Task: estimate the ωB97M-V/C-PCM//B3LYP-D4 result for the aqueous cleavage of the Si-O bond of Si(OSiH3)(OH)2-OSiH3 (a cluster model of SiO2) by water (helped by NH4⁺) (3 further explicit waters, etchant at 1 mol/L, associative path) (remark: this method missed its lab check; in ωB97M-V/SMD it lies below a neighboring minimum, so is no barrier from that side).
Answer: Gibbs energy of the first transition state relative to the separated reactants (Si-O forms, 25 °C) 66.5 kJ/mol and Gibbs energy of the third transition state relative to the separated reactants (H transfer, 25 °C) 90.0 kJ/mol